Calculated properties

YLuSi$_{2}$O$_{7}$ (C2/m, no. 12) by revTPSS (remark: doubtful: it includes the strain energy of another functional's geometry) -> formation energy -3.3 eV atom⁻¹
cubic SRO by PBE (remark: not the ground state) -> formation energy -1.8 eV atom⁻¹
Nb2W2Se5Te3 (P3m1) by rev-vdW-DF2 -> formation energy -0.5 eV atom⁻¹
GaAlAs2 (P3m1), P3m1 order with 33% unlike pairs by SevenNet-l3i5 (machine-learned potential) -> formation energy -0.4 eV atom⁻¹
petedunnite (CaZnSi$_{2}$O$_{6}$) by PBEsol -> formation energy -2.7 eV atom⁻¹
Pb2SSe (Amm2) by revTPSS (remark: doubtful: it includes the strain energy of another functional's geometry) -> formation energy -0.5 eV atom⁻¹
Ti$_{3}$C$_{2}$Ge (P6$_{3}$/mmc, no. 194) by PET-OMAD-S (machine-learned potential) -> formation energy -0.9 eV atom⁻¹
HfSeTe (P$\bar{6}$m2, no. 187) by PBE+D3(BJ) -> formation energy -0.9 eV atom⁻¹
In$_{2}$PI (P$\bar{6}$m2, no. 187) by rev-vdW-DF2 -> formation energy -0.1 eV atom⁻¹
InGaSeTe (P3m1, no. 156) by PBEsol -> formation energy -0.2 eV atom⁻¹
Nb$_{2}$CN (P$\bar{3}$m1, no. 164), P$\bar{3}$m1 configuration, 8% heteroatomic pairs by PBEsol -> formation energy -1.0 eV atom⁻¹
Fe5Pt3Ni2 (P4/mmm) by PBE (remark: doubtful: it includes the strain energy of another functional's geometry) -> formation energy -0.1 eV atom⁻¹
molybdenum rhenium sulfide MoReS$_{4}$ (P$\bar{6}$m2, no. 187) by vdW-DF (remark: doubtful: it includes the strain energy of another functional's geometry) -> formation energy -0.6 eV atom⁻¹
Ag-Au-Cu-Sn compound AgAu$_{3}$Cu$_{2}$Sn$_{2}$ (Pm, no. 6) by PBE -> formation energy 0.0 eV atom⁻¹
strontium aluminum hafnium oxide SrAl$_{2}$HfO$_{6}$ (Imm2, no. 44) by PBEsol (remark: doubtful: it includes the strain energy of another functional's geometry) -> formation energy -3.2 eV atom⁻¹
Ti-Ta-Ni-Al compound TiTaNi$_{3}$Al$_{3}$ (R3m, no. 160) by PBEsol -> formation energy -0.4 eV atom⁻¹